Calculated properties

| compound | system | method | remark | result |
|---|---|---|---|---|
| amorphous Al2O3 film on amorphous InGaZnO4 | O vacancy with added F (charge +1; 6.3 Å into the amorphous InGaZnO4 from the interface; nearest its centre are F at 0.0 Å, Ga at 2.0 Å and Zn at 2.2 Å) in a stack | PBEsol on HSE06 geometries | atoms' shifts narrowly missed their lab check; one small model of the interface | change in initial-state Ga 2p binding energy caused by the defect at one atom 2.0 Å from its centre 0.44 eV; change in initial-state Zn 2p binding energy caused by the defect at one atom 2.2 Å from its centre 0.43 eV; change in initial-state In 3d binding energy caused by the defect at one atom 2.3 Å from its centre 0.40 eV; change in initial-state Ga 2p binding energy caused by the defect at one atom 2.5 Å from its centre 0.44 eV; defect-induced O 1s core-level binding energy shift (initial-state approximation, single atom at 2.6 Å from the defect centre, lower-valued of 2 groups there) 0.23 eV; defect-induced O 1s core-level binding energy shift (initial-state approximation, single atom at 2.6 Å from the defect centre, higher-valued of 2 groups there) 0.51 eV |
| SiO2 film on the GaN(1-100) substrate | N vacancy with added 2 H (charge 0; spin moment 1 μB; 0.3 Å into the amorphous SiO2 from the interface; nearest its centre are O at 1.5 Å, H at 1.7 Å and H at 2.2 Å) in a stack | PBEsol on HSE06 geometries | atoms' shifts narrowly missed their lab check; one small model of the interface; atoms move off their sites; a lower structure may be missing | defect-induced Ga 2p core-level binding energy shift (initial-state approximation, single atom at 2.8 Å from the defect centre, higher-valued of 2 groups there) 0.02 eV; change in initial-state Ga 2p binding energy caused by the defect at one atom 2.9 Å from its centre -0.13 eV; change in initial-state N 1s binding energy caused by the defect at one atom 3.0 Å from its centre 0.18 eV; change in initial-state N 1s binding energy caused by the defect at one atom 3.1 Å from its centre -0.04 eV; change in initial-state Si 2p binding energy caused by the defect at one atom 3.2 Å from its centre -0.08 eV; change in initial-state N 1s binding energy caused by the defect at one atom 3.5 Å from its centre -0.09 eV |